DFT results

- LiMgSn [F-43m, no. 216], (110) face, 4.5-Å-thick slab: LDA work function φ 3.11 eV
- HfS6Se2Sn3 [C2/m, no. 12]: PBE+D3(BJ) heat of formation -0.72 eV/atom
- AuCuSn2 [Imm2, no. 44], (010) face, 5.3-Å-thick slab: PBE surface formation energy 0.87 J/m2
- Al2BrClSe2 [Pmm2, no. 25], point defect O_Br, biaxially strained by -1.2% in the ordered crystal's own (001) plane, 1 out of 4: PBE+D3 substitution energy E_sub -0.89 eV